First-principles data

Compound & Case & Functional & Remark & Minimum Ni–Ni bond length [Å] & Upper end of the Ni–Ni bond-length range [Å] & Substrate–adsorbate bond distance d(Ni–Ti) [Å] \\
\hline
bare Ni(111) & surface Ni atom (bonded to 9 Ni, and to Ti of the adsorbate; level with the adsorbate-free surface's top heavy atom; one of 2 alike) beside the adsorbed product of the step Ti(NMe2)4 → Ti(NMe2)3* + NMe2*, coverage 1.20 per nm² & r2SCAN+rVV10 & the product may have lower forms & 2.41 & 2.50 & 3.04 \\